GaBNP (P3m1)
functional: PBEsol
elastic stiffness c33: 440.9 GPa
elastic stiffness c44: 85.28 GPa
Poisson's ratio from the Hill-averaged bulk and shear moduli: 0.210
empirically estimated Vickers hardness: 18.12 GPa
polycrystalline longitudinal elastic wave velocity vl: 8.569 km s⁻¹
isotropic aggregate VS: 5.192 km s⁻¹